1. ordered CdSe₀.₅S₀.₅ (Pmn2₁, no. 31): r²SCAN volume 27 A^3/atom